HSE06 predicts that BGaIn3N5 (space group R3m) has a calculated Eg^dir of 1.085 eV. DD-r²SCANH gives MgNOSc (space group Pbcm) (6 GPa) a calculated Eg^dir of 3.348 eV.